Fe3Au2 (P4/mmm, no. 123) | PBEsol | lowest Γ-point phonon frequency excluding acoustic modes (imaginary reported as negative) 43.40 cm^-1